When WMoSe<sub>4</sub> (P-6m2, No. 187) is calculated with r²SCAN+rVV10, the phonon free energy at 50 K is 36 meV/atom, the phonon free energy at 100 K is 34 meV/atom, the phonon free energy at 200 K is 18 meV/atom, the phonon free energy at 298 K is -8 meV/atom, the phonon free energy at 600 K is -129 meV/atom and the phonon free energy at 1000 K is -349 meV/atom.
We ran r2SCAN meta-GGA on indium titanate (Pnma, No. 62) and found that its phonon free energy at 50 K is 65 meV/atom, its phonon free energy at 100 K is 63 meV/atom, its phonon free energy at 200 K is 54 meV/atom, its phonon free energy at 298 K is 37 meV/atom, its phonon free energy at 600 K is -50 meV/atom and its phonon free energy at 1000 K is -222 meV/atom.
When RbTlMgF<sub>4</sub> (I4mm, No. 107) is calculated with r2SCAN meta-GGA, the phonon free energy at 50 K is 38 meV/atom, the phonon free energy at 100 K is 33 meV/atom, the phonon free energy at 200 K is 14 meV/atom, the phonon free energy at 298 K is -15 meV/atom, the phonon free energy at 600 K is -145 meV/atom and the phonon free energy at 1000 K is -375 meV/atom.
We ran r²SCAN+rVV10 on VBSe<sub>3</sub> (R-3, No. 148) and found that its phonon free energy at 50 K is 45 meV/atom, its phonon free energy at 100 K is 42 meV/atom, its phonon free energy at 200 K is 27 meV/atom, its phonon free energy at 298 K is 2 meV/atom, its phonon free energy at 600 K is -114 meV/atom and its phonon free energy at 1000 K is -326 meV/atom.
We ran r2SCAN meta-GGA on strontium molybdate (P2<sub>1</sub>/c, No. 14) and found that its phonon free energy at 50 K is 65 meV/atom, its phonon free energy at 100 K is 62 meV/atom, its phonon free energy at 200 K is 48 meV/atom, its phonon free energy at 298 K is 26 meV/atom, its phonon free energy at 600 K is -76 meV/atom and its phonon free energy at 1000 K is -267 meV/atom.
When Sc2(SeO3)(SeO4)(TeO3) (P21/c) is calculated with r2SCAN meta-GGA, the phonon free energy at 50 K is 70 meV/atom, the phonon free energy at 100 K is 68 meV/atom, the phonon free energy at 200 K is 58 meV/atom, the phonon free energy at 298 K is 40 meV/atom, the phonon free energy at 600 K is -50 meV/atom and the phonon free energy at 1000 K is -224 meV/atom.
When lutetium molybdate (C2/c, No. 15) is calculated with r2SCAN meta-GGA, the phonon free energy at 50 K is 71 meV/atom, the phonon free energy at 100 K is 69 meV/atom, the phonon free energy at 200 K is 59 meV/atom, the phonon free energy at 298 K is 42 meV/atom, the phonon free energy at 600 K is -47 meV/atom and the phonon free energy at 1000 K is -219 meV/atom.
We ran r2SCAN meta-GGA on YZr4O9 (P1) and found that its phonon free energy at 50 K is 65 meV/atom, its phonon free energy at 100 K is 63 meV/atom, its phonon free energy at 200 K is 55 meV/atom, its phonon free energy at 298 K is 40 meV/atom, its phonon free energy at 600 K is -44 meV/atom and its phonon free energy at 1000 K is -211 meV/atom.
We ran r2SCAN meta-GGA on fluoro-tremolite Ca<sub>2</sub>Mg<sub>5</sub>Si<sub>8</sub>O<sub>22</sub>F<sub>2</sub> and found that its phonon free energy at 50 K is 91 meV/atom, its phonon free energy at 100 K is 90 meV/atom, its phonon free energy at 200 K is 85 meV/atom, its phonon free energy at 298 K is 74 meV/atom, its phonon free energy at 600 K is 8 meV/atom and its phonon free energy at 1000 K is -132 meV/atom.
When Ti<sub>2</sub>AlC (R3m, No. 160) is calculated with r2SCAN meta-GGA, the phonon free energy at 50 K is 65 meV/atom, the phonon free energy at 100 K is 64 meV/atom, the phonon free energy at 200 K is 57 meV/atom, the phonon free energy at 298 K is 42 meV/atom, the phonon free energy at 600 K is -41 meV/atom and the phonon free energy at 1000 K is -206 meV/atom.
We ran r2SCAN meta-GGA on DyAsSe (Pnma) and found that its phonon free energy at 50 K is 25 meV/atom, its phonon free energy at 100 K is 20 meV/atom, its phonon free energy at 200 K is -2 meV/atom, its phonon free energy at 298 K is -35 meV/atom, its phonon free energy at 600 K is -182 meV/atom and its phonon free energy at 1000 K is -436 meV/atom.
We ran r²SCAN+rVV10 on Mn2VSe6 (C2/m) and found that its phonon free energy at 50 K is 29 meV/atom, its phonon free energy at 100 K is 25 meV/atom, its phonon free energy at 200 K is 6 meV/atom, its phonon free energy at 298 K is -25 meV/atom, its phonon free energy at 600 K is -162 meV/atom and its phonon free energy at 1000 K is -404 meV/atom.